First-principles data

crystal, symmetry, case, functional, remark, isotropic hf interaction constant a of ⁶⁹Ga [MHz], dipolar hyperfine coupling T(⁶⁹Ga) (A∥ = A_iso + 2T) [MHz]
α-GaN, -, "complex of a vacant gallium site and a scandium atom occupying a gallium lattice site, charge 0, spin 3/2, about Cs symmetry, nucleus: Ga with 4 N at 1.92 to 1.94 Å, 3.9 Å from the atom with the most spin, mean of 2 alike", DD-PBE0 on HSE06 geometries, the isotropic part lacks core polarization, -31.0, -0.35
beta-Ga₂O₃, -, "complex of a sulfur atom occupying an oxygen lattice site and a magnesium atom occupying a gallium lattice site, charge 0, spin 1/2, on the O site with 3 Ga at a mean 1.91 Å and the Ga site with 6 O at a mean 2.00 Å, about C1 symmetry, nucleus: Ga with 5 O at 1.93 to 2.08 Å and 1 S at 2.33 Å, 2.33 Å from the atom with the most spin", r2SCAN on HSE06 geometries, this charge is never the stable one; the isotropic part lacks core polarization; in a test radical the isotropic part was over 25% off the all-electron value, -45.7, -1.13
zinc-blende GaAs, F-43m, "Si on As's site next to a vacancy of Ga, charge -1, spin 1/2, about Cs symmetry, nucleus: Ga with 4 As at 2.45 to 2.47 Å, 2.46 Å from the atom with the most spin, mean of 2 alike", HSE, this charge is never the stable one; the isotropic part lacks core polarization, -41.1, 5.67